1. Pd7ZnAs2 (I4/mmm): r2SCAN cell volume per atom 15.8 Å³/atom
2. SnLa6As2Se3 (C2/m): r2SCAN+rVV10 cell volume per atom 29.9 Å³/atom